DFT results

When Fm-3m LaH2(111) on P-3m1 CaMg2Sb2(0001) is calculated with r2SCAN+rVV10 with HSE06 band edges (remark: this method failed a lab check: a barrier's change between two metals on one substrate), the φBn is 0.12 eV and the φBp is 1.06 eV.
When orthorhombic CoB(110)/brownmillerite Ba₂In₂O₅(100) is calculated with r2SCAN+rVV10, the minimum interfacial distance is 1.34 angstrom and the interfacial dipole energy is 1.77 eV.
When tetragonal CrO₂(101)/trigonal ZrTe₂(0001) is calculated with r2SCAN+rVV10, the work of separation is 0.34 J m-2, the minimum interfacial distance is 2.98 angstrom and the ΔΦ (film relative to the substrate) is 0.89 eV.
When hcp Lu(101̄0) on orthorhombic MoO₃(100) is calculated with r2SCAN+rVV10 with HSE06 band edges (remark: this method failed a lab check: a barrier's change between two metals on one substrate), the φBn is 0.24 eV and the φBp is 2.97 eV.
We ran r2SCAN+rVV10 with HSE06 band edges on Fm-3m Cs2TeCl6(110) on C2/m SrBi2O4(100) and found that its valence band step from the substrate to the film is -1.45 eV and its conduction band step from the substrate to the film is -1.80 eV.
When Fm-3m BaF2(111) on Fm-3m RbI(100) is calculated with r2SCAN+rVV10 with HSE06 band edges, the valence band step from the substrate to the film is -3.10 eV and the conduction band step from the substrate to the film is 1.13 eV.
We ran r2SCAN with HSE06 band edges on Ni₂Si/Si(100), with La segregated at the interface (remark: this method failed its lab check) and found that its φBn is 0.37 eV and its φBp is 0.75 eV.
We ran r2SCAN+rVV10 on tetragonal ZrH₂(112)/HfO₂(001) (Pbca) (remark: this method failed a lab check: work of separation) and found that its work of separation is 1.67 J m-2.
When the tetragonal Ga₂AsP(112) [zincblende (110)]/cubic Si(110) interface, lattice match 2 is calculated with r2SCAN+rVV10 with dielectric-dependent hybrid r2SCAN band edges (remark: not checked against measurements), the valence band step from the substrate to the film is -0.13 eV and the conduction band step from the substrate to the film is 0.60 eV.
When the Os(101̄0)–1L MoS₂ interface is calculated with r2SCAN+rVV10 with HSE06 band edges (remark: this method failed a lab check: a barrier's change between two contacts, against spectra), the φBn is 0.823 eV and the φBp is 1.254 eV.
We ran r2SCAN with hybrid band edges on amorphous Sr0.7Si0.3O1.3 on GaN (remark: a learned potential made the glass) and found that its hole tunneling barrier is 0.637 eV.
We ran r2SCAN+rVV10 with HSE06 band edges on Cu₃Au(111) bonded to YOF(0001) and found that its φBn is 3.75 eV.